DFT results

| Crystal | Symmetry | Theory | Median optical transition energy E$_{med}$ [eV] |
|---|---|---|---|
| Cu1 S1 Sr1 Te2 Y1 | Cmcm | PBEsol | 3.756 |